compound & space group & system & functional & remark & net spin on the atom (in its Voronoi cell) [electrons] \\
\hline
ferroelectric orthorhombic hafnium oxide & - & N$_{O}$-C$_{O}$ pair, charge 0, spin 1/2, on the O site with 4 Hf at a mean 2.18 Å and the O site with 4 Hf at a mean 2.18 Å, about C1 symmetry, nucleus: Hf with 6 O at 2.03 to 2.38 Å and 1 C at 2.57 Å, 2.57 Å from the atom with the most spin & PBEsol on HSE06 geometries & the electron may be partly the host's own & 0.048 \\
4H-silicon carbide & P6$_{3}$mc & Sc$_{Si}$-F$_{C}$ pair, 4H polytype, charge +1, spin 1/2, on the hexagonal site of C and the quasi-cubic site of Si, about Cs symmetry, nucleus: C with 4 Si at 1.86 to 1.90 Å, 1.86 Å from the atom with the most spin, mean of 2 alike & r2SCAN on HSE06 geometries & - & 0.034 \\